First-principles data

We ran r2SCAN on Al2Cu2PdPt3 in Fmm2 and found that its calculated band-gap energy is 0.0 eV.
When the (100) facet of As4PSn5 in I4/mmm (slab thickness = 8.0 Å) is calculated with HISS, the calculated band-gap energy is 0.0 eV.
When the (11-20) facet of MgSe3TeZn3 in P3m1 (slab thickness = 6.2 Å) is calculated with HSE06, the calculated band-gap energy is 3.0 eV.
When the (010) facet of HgS2Zn in Pmn21 (slab thickness = 8.0 Å) is calculated with MS1, the calculated band-gap energy is 1.7 eV.